Simulation summary

With r2SCAN ΔSCF on r2SCAN+rVV10 geometries, we obtain for an S atom (bonded to 2 H, and to Si of the surface) of intact adsorbed H2S on clean p(2×2)-reconstructed Si0.5Ge0.5(100) surface with asymmetric dimers (areal coverage of 0.82 per square nanometer) (remark: not checked against measurements; one random arrangement of the alloy; at best metastable, as a reacted form is lower) a S 2p3/2 core-level shift with respect to S bound to 2 H atoms in gaseous H2S of -0.86 eV, a S 2p3/2 initial-state shift vs. S bound to 2 H in H2S(g) of 2.52 eV and a core-hole screening part of the S 2p3/2 CLS relative to S coordinated to 2 H in an isolated H2S molecule of -3.38 eV.